orthorhombic Nb1 Re1 S8 W2 (space group Pmm2), Mo-for-W substitution (Mo_{W}) (site 2 of 2), 1 of 4 replaced | rev-vdW-DF2 | electronic density of states near the Fermi level (within about 0.4 eV): 0.366 states/eV per atom
orthorhombic Ni1 Th1 (space group Pnma), Cu-for-Ni substitution (Cu_{Ni}) (site 2 of 2), 1 of 16 replaced | DFT (PBEsol) | electronic density of states near the Fermi level (within about 0.4 eV): 0.957 states/eV per atom
MnP-type nickel monosilicide (space group Pnma) | rev-vdW-DF2 | electronic density of states near the Fermi level (within about 0.4 eV): 0.289 states/eV per atom
cubic Li3 Te3 Tl1 (space group Pm-3m) | DFT (PBE) | electronic density of states near the Fermi level (within about 0.4 eV): 0.376 states/eV per atom
zinc-blende copper(II) oxide, N-for-O substitution (N_{O}), with 12.5% nitrogen | DFT (PBEsol) | electronic density of states near the Fermi level (within about 0.4 eV): 0.976 states/eV per atom
rock-salt scandium mononitride, In-for-Sc substitution (In_{Sc}), 1 of 16 replaced | DFT (PBEsol) | electronic density of states near the Fermi level (within about 0.4 eV): 0.029 states/eV per atom
monoclinic Ir2 Ni1 Pt1 Si4 (space group Pm) | DFT-LDA | electronic density of states near the Fermi level (within about 0.4 eV): 0.250 states/eV per atom
orthorhombic Ag6 Al1 Bi1 (space group Pmm2), Mg-for-Al substitution (Mg_{Al}), 1 of 4 replaced | DFT (PBEsol) | electronic density of states near the Fermi level (within about 0.4 eV): 0.274 states/eV per atom
trigonal Al2 C1 N1 Zr4 (space group P-3m1), neutral Al self-interstitial (Al_{i}), supercell of 32 atoms | rev-vdW-DF2 | electronic density of states near the Fermi level (within about 0.4 eV): 0.370 states/eV per atom
tetragonal N3 Ti2 Zr1 (space group I4/mmm), neutral antisite Ti on the Zr sublattice (Ti_{Zr}), supercell of 30 atoms | DFT (r2SCAN) | electronic density of states near the Fermi level (within about 0.4 eV): 0.406 states/eV per atom
monoclinic Co2 Li1 O4 (space group P2/m), neutral O vacancy (V_{O}) (5-fold site), supercell of 28 atoms | DFT (PBE) (remark: doubtful) | electronic density of states near the Fermi level (within about 0.4 eV): 0.522 states/eV per atom | spin polarisation near the Fermi level: -61.05 %
cubic La1 Zn2 (space group Fd-3m), neutral Zn vacancy (V_{Zn}), supercell of 24 atoms | LAK | electronic density of states near the Fermi level (within about 0.4 eV): 0.569 states/eV per atom
Heusler CuAuZn2 | DFT (PBE) | electronic density of states near the Fermi level (within about 0.4 eV): 0.247 states/eV per atom | intraband plasma frequency ωp (isotropic average): 9.054 eV | direction-averaged resistivity scaling figure of merit (ρ0λ): 8.207 10⁻¹⁶ Ω m²
orthorhombic Mo1 Se8 Ta2 W1 (space group Pmm2), neutral Se vacancy (V_{Se}) (next to 2 Ta and 1 W), supercell of 24 atoms | PBE+D3(BJ) | electronic density of states near the Fermi level (within about 0.4 eV): 0.400 states/eV per atom
Ti2TaNbRu4 (space group P4/mmm), Hf substituting for Ti (site 1 of 2), 12.5% Hf | DFT (PBE) | electronic density of states near the Fermi level (within about 0.4 eV): 0.812 states/eV per atom
cubic Ag2 Al1 Li1 (space group Fm-3m), neutral Ag vacancy (V_{Ag}), supercell of 32 atoms | DFT-LDA | electronic density of states near the Fermi level (within about 0.4 eV): 0.289 states/eV per atom
rhombohedral C6 Sr1 Ta3 (space group R3m) | DFT (PBE) | electronic density of states near the Fermi level (within about 0.4 eV): 0.346 states/eV per atom
tetragonal K1 N2 Na1 Pb1 (space group P-4m2) | WC | electronic density of states near the Fermi level (within about 0.4 eV): 0.326 states/eV per atom
hexagonal N2 Ta1 W1 (space group P-6m2) | DFT (PBEsol) | electronic density of states near the Fermi level (within about 0.4 eV): 0.387 states/eV per atom
rhombohedral C1 Hf1 N1 Ti1 (space group R3m), neutral Hf vacancy (V_{Hf}), supercell of 28 atoms | DFT (PBEsol) | electronic density of states near the Fermi level (within about 0.4 eV): 0.206 states/eV per atom
hexagonal Si3 Ti3 V2 (space group P63/mcm), neutral vanadium vacancy (Vac_{V}), supercell of 32 atoms | DFT (PBE) | electronic density of states near the Fermi level (within about 0.4 eV): 0.681 states/eV per atom
hexagonal In1 Se2 Ta1 (space group P-6m2), Ga-for-In substitution (Ga_{In}), with 25% gallium | DFT (PBE) | electronic density of states near the Fermi level (within about 0.4 eV): 0.430 states/eV per atom
NbSn3S6Se2 (space group P-3m1), Br substituting for Se, 1 in 6 | optB88-vdW | electronic density of states near the Fermi level (within about 0.4 eV): 0.292 states/eV per atom
tetragonal As2 Ni2 Sr1 (space group I4/mmm), at a (001) biaxial strain of +1.2%, indices referred to the ordered structure's axes | WC | electronic density of states near the Fermi level (within about 0.4 eV): 0.639 states/eV per atom
rhombohedral antimony (space group R-3m) | DFT (PBE) (remark: doubtful) | electronic density of states near the Fermi level (within about 0.4 eV): 0.165 states/eV per atom
orthorhombic N5 Ni2 Sc1 V2 (space group Cmmm) | DFT (PBE) | electronic density of states near the Fermi level (within about 0.4 eV): 0.629 states/eV per atom
PdPt3Ge2Si2 (space group Pm) | DFT (PBEsol) | electronic density of states near the Fermi level (within about 0.4 eV): 0.263 states/eV per atom | enthalpy of mixing ΔH_mix from the Pm end members Pt2GeSi and Pd2GeSi: -2.888 meV per atom
rhombohedral C1 N3 Nb1 Ti3 (space group R3m), neutral antisite N on the C sublattice (N_{C}), supercell of 32 atoms | DFT (r2SCAN) | electronic density of states near the Fermi level (within about 0.4 eV): 0.379 states/eV per atom
PtMn (space group P4/mmm), V substituting for Mn, 1 in 16 | DFT (PBEsol) | electronic density of states near the Fermi level (within about 0.4 eV): 0.635 states/eV per atom | spin polarisation near the Fermi level: -5.44 % | total spin moment per cell: 3.279 μB | maximum site-projected spin moment: 3.464 μB
hexagonal Mo1 S4 Ti1 (space group P-6m2), P-for-S substitution (P_{S}) (next to 3 Mo), 1 of 16 replaced | GFN1-xTB (tight binding) (remark: doubtful: it relaxed to a cell whose proportions differ from the given one's by over 8%) | electronic density of states near the Fermi level (within about 0.4 eV): 0.670 states/eV per atom
orthorhombic B1 Co1 Fe1 (space group Ima2), neutral antisite Co on the Fe sublattice (Co_{Fe}), 24-atom simulation cell, +1.5% equibiaxial strain parallel to (001), a {100} plane of the underlying tetragonal lattice | DFT (PBEsol) | electronic density of states near the Fermi level (within about 0.4 eV): 0.860 states/eV per atom | spin polarisation near the Fermi level: -36.11 % | total spin moment per cell: 22.74 μB | maximum site-projected spin moment: 1.959 μB
monoclinic Hf1 Ta1 Te4 (space group P2/m), Bi-for-Te substitution (Bi_{Te}) (next to 2 Hf and 1 Ta), 1 of 16 replaced | rev-vdW-DF2 | electronic density of states near the Fermi level (within about 0.4 eV): 0.502 states/eV per atom